First-principles data

DFT (PBEsol) gives InB3AsSb3 in No. 38 (remark: without LO-TO splitting) a top optical phonon of 582 cm⁻¹. MACE-MPA-0 (machine-learned potential) predicts that Pb2TiSnO6 in P4/mmm (remark: without LO-TO splitting) has a top optical phonon of 704 cm⁻¹. DFT (PBEsol) predicts that NbW2Ge2Si4 in No. 42 (remark: without LO-TO splitting) has a top optical phonon of 390 cm⁻¹. DFT (PBEsol) gives GaAlPAs in No. 156 (+1.5% biaxial strain in the (0001) plane) (remark: without LO-TO splitting) a top optical phonon of 404 cm⁻¹.